Calculated properties

Q: What does r2SCAN+rVV10 give for YbIn(111) (Pm-3m) on top of NbRh3(111) (Pm-3m), fit 2?
A: The work of interfacial separation is 3.32 J/m2, the shortest distance across the interface is 2.68 Å and the contact potential difference Φ(film) − Φ(substrate) is -0.908 eV.

Task: estimate the r2SCAN+rVV10 result for P63/mmc Ti(0001) on Fm-3m K2O(111) (remark: this method failed a lab check: work of separation).
Answer: work of interfacial separation 0.452 J/m2

Task: estimate the r2SCAN+rVV10 result for AlN(0001)B (P63mc) on top of BP(111)A (F-43m), fit 3.
Answer: work of interfacial separation 4.16 J/m2, shortest distance across the interface 1.63 Å and interface dipole Δ -2.34 eV

Task: estimate the r2SCAN+rVV10 result for LaAlO3(0001) (R-3c) on top of LiRhO2(0001) (R-3m).
Answer: work of interfacial separation 1.51 J/m2, shortest distance across the interface 1.85 Å and interface dipole Δ 1.39 eV

Q: What does r2SCAN+rVV10 give for TiPtSn(110) (F-43m) on top of BN(0001) (P63/mmc)?
A: The work of interfacial separation is 0.369 J/m2, the shortest distance across the interface is 3.33 Å and the interface dipole Δ is 0.749 eV.

Task: estimate the r2SCAN+rVV10 result for F-43m ZnS(100) on P42/nmc ZrO2(100).
Answer: work of interfacial separation 1.21 J/m2, shortest distance across the interface 1.94 Å and interface dipole Δ 1.30 eV

Task: estimate the r2SCAN+rVV10 result for InGaN2(100) (Pmc21) [wurtzite (11-20)] on top of HfO2(001) (P42/nmc).
Answer: work of interfacial separation 1.67 J/m2, shortest distance across the interface 1.86 Å and interface dipole Δ -0.260 eV

Task: estimate the r2SCAN+rVV10 result for HfC(100) (Fm-3m) on top of NbRu(110) (P4/mmm), fit 2.
Answer: work of interfacial separation 3.83 J/m2, shortest distance across the interface 2.10 Å and contact potential difference Φ(film) − Φ(substrate) -0.220 eV

Q: What does r2SCAN+rVV10 give for PdCoO2(0001) (R-3m) on top of Na(111) (Im-3m), fit 4?
A: The work of interfacial separation is 3.68 J/m2, the shortest distance across the interface is 2.13 Å and the contact potential difference Φ(film) − Φ(substrate) is 5.23 eV.

Task: estimate the r2SCAN+rVV10 result for Im-3m Mo(111) on F-43m ZnS(111)B, fit 3 (remark: this method failed a lab check: work of separation).
Answer: work of interfacial separation 2.28 J/m2

Q: What does r2SCAN+rVV10 give for Ni(111) (Fm-3m) on top of Nb2AlC(0001) (P63/mmc)?
A: The work of interfacial separation is 5.42 J/m2, the shortest distance across the interface is 2.44 Å and the contact potential difference Φ(film) − Φ(substrate) is 0.352 eV.

Q: What does r2SCAN+rVV10 give for GaSb(100) (F-43m) on top of RuP2(101) (Pnnm)?
A: The work of interfacial separation is 2.16 J/m2, the shortest distance across the interface is 2.56 Å and the interface dipole Δ is 0.325 eV.